| formula | space group | system | method | result | observed |
|---|---|---|---|---|---|
| LaSc3Se6 | No. 11 | - | DFT-r2SCAN | net magnetic moment 0.00 μB/atom | - |
| orthorhombic Ni2Ge | - | compare: mixture | BEEF-vdW against the same mixture | energy in BEEF-vdW above the mixture of its competing phases -3 meV per atom | - |
| L12 Mn3Ge | Pm-3m | (110) surface | DFT-r2SCAN | surface energy 1.61 J/m2 | - |
| Sc4WRu5(201) surface | No. 83 | - | DFT-r2SCAN | surface energy 2.48 J/m2 | - |
| BaLaMgWO5N(1-10) surface | No. 1 | - | DFT-r2SCAN | surface energy 1.18 J/m2 | - |
| KAsO3 | No. 2 | - | derived from HSE06, and from the study of self-trapping (r²SCAN, with the carrier's self-interaction removed), with any spin-orbit correction | calculated band gap, with any spin-orbit shift, less the depth of the self-trapped hole's level 2.68 eV | - |
| BaSrZr2O6 | No. 26 | - | DFT-r2SCAN | calculated band gap 4.02 eV | - |
| hexagonal ReB2 | - | - | DFT-r2SCAN | density 12.67 g/cm³; energy above competing phases -92 meV/atom; cohesive energy 7.10 eV/atom; states at Fermi level 0.20 per eV per atom | density 12.68 g/cm³ (hexagonal, theoretical density) |